Mg3Pt3In2 (P63/mcm)
functional: r²SCAN
average QTAIM atomic volume of Mg: 6.9 Å^3
average QTAIM atomic volume of Pt: 32.4 Å^3
average QTAIM atomic volume of In: 16.3 Å^3